PBE+D3(BJ) predicts that Al₄B₄N₄As₃P (P6̄m2) has a theoretical band gap of 0.00 eV.
r²SCAN predicts that CaFe₄Sb₁₂ (Im3̄) has a theoretical band gap of 0.00 eV. As measured, it has a band gap of 0 eV (filled skutterudite, a metal, no gap).
GGA-PBE predicts that HfTiSe₄ (P2₁/m) (P21/m ordering, 25% unlike pairs) has a theoretical band gap of 0.38 eV.
GW (G0W0@PBE) predicts that BaSrTi₂O₆ (Pm) has a theoretical band gap of 3.74 eV. Experiment gives Ba0.5Sr0.5TiO3 (alloy, Pm-3m) an optical gap of 3.96 eV (film).
r²SCAN predicts that Cs₂PbSnBr₂Cl₄ (I4/mmm) has a theoretical band gap of 1.36 eV.
GGA-PBEsol predicts that TaNbO5 (Pm) (+2% uniaxial strain along [100]) has a theoretical band gap of 1.91 eV.
HSE03 gives NaLiO₈Cl₂ (Amm2) (-1.2% (100) biaxial strain) a theoretical band gap of 7.11 eV.
HSE06@PBE predicts that SrCa3F8 (Pm-3m) (+3% uniaxial strain along [111]) has a theoretical band gap of 9.24 eV.
r²SCAN+rVV10 gives HfSnSe₄ (P4/mmm) (pressure: 1 GPa) a theoretical band gap of 0.00 eV.
HSE06@PBE gives Bi2O2Te (R3m) (at 6 GPa) a theoretical band gap of 0.62 eV.
r²SCAN gives MgNi₂O₃ (P3̄m1) (-3% (0001) biaxial strain) a theoretical band gap of 1.81 eV.
HSE03 predicts that B2AlN3 (R3) has a theoretical band gap of 6.02 eV.